Fr2PbCl4 (I4/mmm) by r²SCAN with spin–orbit coupling → valence spin splitting 0.00 meV, valence spin splitting coefficient α 0.00 eV Å, conduction spin splitting 0.00 meV, conduction spin splitting coefficient α 0.00 eV Å
AgIrI4 (C2/m) by r²SCAN with spin–orbit coupling → valence spin splitting 0.00 meV, valence spin splitting coefficient α 0.00 eV Å, conduction spin splitting 0.00 meV, conduction spin splitting coefficient α 0.00 eV Å